## Ca5Zn4Ga [P4/mmm], (101) surface, 10.6 Å film
r²SCAN+SOC results
remark: doubtful: it includes the strain energy of another functional's geometry
surface energy per unit area: 0.91 J m-2